Computed values

HSE06 hybrid DFT predicts that RbLiH2Cl4 (I422) has a calculated E_g of 6.0 eV. DFT-LDA predicts that LiAg2SbS4 (I-4) has a calculated E_g of 0.5 eV. HSE06 hybrid DFT gives LaRu2Cu2C (P4/mmm) a calculated E_g of 0.0 eV. r2SCAN meta-GGA predicts that CaCd2ZnTe4 (R3m) has a calculated E_g of 1.2 eV.